First-principles data

At the rev-vdW-DF2 level, the band of the La-O stretch of O bonded to Hf and two La (mixed with the Hf-Cl stretch of Cl bonded to Hf; one mode per cell) at the reacting site after the step HfCl4 → HfCl3* + Cl* on bare hexagonal La₂O₃(0001) (simulation cell of 1.2 nm²) (remark: other bonds also changed, which the equation doesn't show; the product may have lower forms) shows a d_avg of the bonds involved in the stretching mode of 2.544 angstrom.

At the HSE06 level, As on C's site next to Be on C's site in C in Fd-3m (charge 0, spin 1/2, about C3v symmetry, nucleus: C with 4 C at 1.53 to 1.54 Å, 6.2 Å from the atom with the most spin, mean of 3 alike) shows an A_iso(¹³C) of 4.76 MHz, a ¹³C anisotropic hyperfine parameter b (A∥ = a + 2b) of 0.91 MHz, a site spin magnetisation (Voronoi-cell integration) of 0.006 electrons, a s contribution to the site's PAW-sphere spin magnetisation of 0.001 electrons and a Np↑ − Np↓ in the atom's PAW sphere of 0.004 electrons.